Simulation summary

| Formula | Space group | Functional | Result |
|---|---|---|---|
| Cs3AgO | Pm-3m, cubic | r2SCAN meta-GGA | density 4.31 g/cm³; energy above competing phases 108 meV/atom; cohesive energy 2.15 eV/atom; states at Fermi level 0.12 per eV per atom |
| VRh2Ir | Cmcm, orthorhombic | r2SCAN meta-GGA | density 13.78 g/cm³; cohesive energy 6.14 eV/atom; states at Fermi level 0.478 per eV per atom |
| Zr5Co5Bi3 | R3m | r2SCAN meta-GGA | density 9.28 g/cm³; energy above competing phases 218 meV/atom; cohesive energy 4.70 eV/atom; states at Fermi level 0.11 per eV per atom |
| WSi2O7 | Pa-3, cubic | r2SCAN+rVV10 | density 4.15 g/cm³; energy above competing phases 61 meV/atom; cohesive energy 6.50 eV/atom |